Q: What does Boltzmann equation in PET-MAD, on a structure that the potential relaxed and DFT didn't give for Rb2NaTaO4 (Pc, monoclinic) (temperature: 300)?
A: The mode-averaged relative phonon linewidth ⟨Γ/ω⟩ (MLFF + BTE, 300 K) is 15.1 %.

Q: What does r2SCAN meta-GGA give for LuTiO3Cl (C2/m, monoclinic)?
A: The highest Γ-point phonon frequency without LO–TO splitting is 763 cm^-1, the position of the strongest Raman peak between 120 and 400 cm⁻¹ is 134 cm^-1, the Raman scattering efficiency of the strongest peak in the 120–400 cm⁻¹ range is 669.0 10⁻⁹ per cm and steradian, the total Raman scattering efficiency in the 120–400 cm⁻¹ range (excluding LO modes) is 1413.7 10⁻⁹ per cm and steradian and the Raman peak area ratio A(strongest, 120–400 cm⁻¹)/A(total above 50 cm⁻¹) for non-LO modes is 34 %.

Q: What does r2SCAN+D4 give for 2H-gallium monosulfide?
A: The minimum energy spacing between the highest and second-highest valence bands near the band edge is 0.97 eV, the hole effective mass in the lightest direction is 0.22 m_e, the mh* along the heaviest direction is 2.54 m_e, the energy separation to the next band at the valence band maximum is 1.35 eV and the mean in-plane effective mass of holes mh* is 2.54 m_e.

Q: What does strained cells' stresses (r2SCAN) give for LiAsSeS (Cc, monoclinic)?
A: The longitudinal elastic constant cl (input to AMSET) is 44 GPa.

Task: estimate the r2SCAN meta-GGA result for ScVGeH (I4/mmm, tetragonal).
Answer: theoretical band gap 0.00 eV

Task: estimate the Boltzmann equation in r2SCAN+rVV10 result for samarium(III) oxyiodide (P4/nmm, tetragonal) (temperature: 300).
Answer: κl,avg (300 K, phonon BTE, r2SCAN) 6.87 W m-1 K-1, smallest eigenvalue of the κL tensor at 300 K (r2SCAN-BTE) 1.01 W m-1 K-1, maximum-to-minimum directional phonon thermal conductivity ratio at 300 K from vdW-corrected r²SCAN 9.7, average frequency-normalised phonon broadening at 300 K from r2SCAN including dispersion interactions 1.3 % and off-diagonal share of the lattice thermal conductivity at 300 K from r2SCAN Boltzmann transport 1 %

Task: estimate the r2SCAN+rVV10 with independent particles and HSE06's gap, at long wavelengths result for Y6NiI10 (P-1, triclinic).
Answer: IPA birefringence Δn(0) in the static limit 0.126

Q: What does r2SCAN+rVV10 give for SrAu2GeS4 (P-421c, tetragonal)?
A: The cell volume per atom is 22.9 Å³ per atom.